Computed values

We ran LDA on a cadmium substitutional on indium (site 3 of 3) in In5Al2As7 (indium aluminum arsenide) (space group I-4m2) (1/10 substitution) (remark: doubtful: the moment doesn't fit the electron count, so bands are partly filled on this k-mesh) and found that its cell spin magnetic moment is 0.505 Bohr magnetons and its highest spin magnetic moment among all atomic sites is 0.046 Bohr magnetons. When a tellurium substitutional on lead in rock salt PbSe (1/16 substitution) is calculated with HSE06 (remark: doubtful), the cell spin magnetic moment is 0.250 Bohr magnetons and the highest spin magnetic moment among all atomic sites is 0.130 Bohr magnetons. We ran HSE06 on a neutral Br vacancy (site 2 of 2) in CuMnBr6 (space group C2/m) (24-atom cell) (remark: doubtful) and found that its cell spin magnetic moment is 9 Bohr magnetons and its highest spin magnetic moment among all atomic sites is 3.981 Bohr magnetons. We ran AK13 on an antimony substitutional on arsenic in H2CuFe2As2O10 (space group P-1) (1/4 substitution) (remark: not the ground state) and found that its cell spin magnetic moment is 22 Bohr magnetons and its highest spin magnetic moment among all atomic sites is 4.166 Bohr magnetons. When a nitrogen substitutional on oxygen (site 1 of 4) in BaCaSn2O6 (barium calcium tin oxide) (space group Pmn2_1) (1/24 substitution) is calculated with r2SCAN, the cell spin magnetic moment is 1 Bohr magnetons and the highest spin magnetic moment among all atomic sites is 0.741 Bohr magnetons. We ran PBEsol on a zirconium substitutional on titanium (site 1 of 2) in Cu2Ti3O8 (copper titanium oxide) (space group C2/m) (1/6 substitution) (remark: not the ground state) and found that its cell spin magnetic moment is 3.986 Bohr magnetons and its highest spin magnetic moment among all atomic sites is 0.588 Bohr magnetons. We ran OFR2 on a bismuth substitutional on tin in Cu2CdSnS3Se (space group Cm) (1/4 substitution) (remark: doubtful) and found that its cell spin magnetic moment is 0.303 Bohr magnetons and its highest spin magnetic moment among all atomic sites is 0.037 Bohr magnetons. We ran r2SCAN on a neutral missing silicon atom in Sc2SiO5 (space group I4_1/amd) (32 atoms per supercell) and found that its cell spin magnetic moment is 4 Bohr magnetons and its highest spin magnetic moment among all atomic sites is 0.735 Bohr magnetons. When a sodium substitutional on zinc in zincite (ZnO) (1/18 substitution) is calculated with HSE06 (remark: doubtful), the cell spin magnetic moment is 0.250 Bohr magnetons and the highest spin magnetic moment among all atomic sites is 0.030 Bohr magnetons. We ran r2SCAN+rVV10 on a nitrogen substitutional on oxygen (4-fold site) in Co4B6O13 (space group I-43m) (1/26 substitution) (remark: not the ground state; doubtful: the run may have ended in a false, metastable or unconverged electronic or spin state) and found that its cell spin magnetic moment is 25 Bohr magnetons and its highest spin magnetic moment among all atomic sites is 2.644 Bohr magnetons. We ran LDA on a zinc substitutional on boron (site 2 of 5) in Al2B5N7 (space group R3m) (5% Zn-doped) (remark: doubtful) and found that its cell spin magnetic moment is 0.083 Bohr magnetons and its highest spin magnetic moment among all atomic sites is 0.022 Bohr magnetons. We ran PBEsol on a strontium substitutional on barium in Ba2OsInO6 (barium osmium indium oxide) (space group Fm-3m) (1/8 substitution) (remark: not the ground state) and found that its cell spin magnetic moment is 12 Bohr magnetons and its highest spin magnetic moment among all atomic sites is 1.482 Bohr magnetons.